Simulation summary

[r²SCAN+rVV10] an O vacancy with added 2 H near the interface of amorphous HfO2 on monolayer WS2, 1.1 Å into the amorphous HfO2 from interface 1 (remark: one site in one model; a metastable level in HSE06; the same calculation in HSE06 missed its lab check): (+1/0) charge transition level above the VBM of monolayer WS₂ = 0.98 eV